Calculated properties

Within HSE06 with spin-orbit coupling, PbC2NH8I2Br in #1 is found to have a linear coefficient of the conduction edge's spin splitting in HSE06 of 2.32 eV Å, an overall share of the conduction edge's spins on one axis in HSE06 of 52 %, an excess of the least direct gap over the band gap with spin-orbit coupling in HSE06 of 0.01 eV, an overall share of the valence edge's spins on one axis in HSE06 of 81 %, a valley splitting of the valence edge in HSE06 of 0.000 meV and a share of Rashba's pattern in the conduction edge's spins in HSE06 of 47 %.

Al2GeTe in #122 was studied in HSE06 with spin-orbit coupling, where its linear coefficient of the conduction edge's spin splitting in HSE06 equals 0.01 eV Å, its share of Rashba's pattern in the conduction edge's spins in HSE06 equals 0.00 %, its valley splitting of the valence edge in HSE06 equals 0.000 meV and its excess of the least direct gap over the band gap with spin-orbit coupling in HSE06 equals 0.00 eV.

TlBa2BiAsF5 in #156 was studied in HSE06 with spin-orbit coupling, where its linear coefficient of the conduction edge's spin splitting in HSE06 equals 2.51 eV Å, its overall share of the conduction edge's spins on one axis in HSE06 equals 50 %, its excess of the least direct gap over the band gap with spin-orbit coupling in HSE06 equals 0.00 eV, its overall share of the valence edge's spins on one axis in HSE06 equals 50 %, its valley splitting of the valence edge in HSE06 equals 0.000 meV and its share of Rashba's pattern in the conduction edge's spins in HSE06 equals 100 %.

Li4Tl(CN2)2(NH2) in #35 was studied in HSE06 with spin-orbit coupling, where its linear coefficient of the conduction edge's spin splitting in HSE06 equals 0.14 eV Å, its overall share of the conduction edge's spins on one axis in HSE06 equals 65 %, its excess of the least direct gap over the band gap with spin-orbit coupling in HSE06 equals 0.03 eV, its overall share of the valence edge's spins on one axis in HSE06 equals 77 %, its valley splitting of the valence edge in HSE06 equals 0.000 meV and its share of Rashba's pattern in the conduction edge's spins in HSE06 equals 98 %.